DFT results

Task: estimate the r2SCAN ΔSCF on r2SCAN+rVV10 geometries result for an O atom (bonded to H and C, and to Zn of the surface; donating an H bond to O) of intact adsorbed acetic acid on hydroxylated wurtzite ZnO(0001), with 5.6 bridging OH per nm² (coverage 0.92 per nm²) (remark: the slab has an unscreened polarization field; the slab's own field lowers the top's lines by roughly 0.2 eV against the substrate's; at best metastable, as a reacted form is lower; a bond of the surface opens).
Answer: oxygen 1s ionisation energy referred to the adsorbate-free surface's vacuum level after calibration against a single measured line 535.43 eV, XPS chemical shift of O 1s from the substrate component 2.15 eV and O 1s CLS in the initial-state approximation, relative to the substrate peak 0.93 eV